Compound, Symmetry, Theory, Reciprocal of the direction-averaged inverse hole effective mass [m_e]
rhombohedral AlGaIn2O6, No. 146, DFT-PBE, 1.759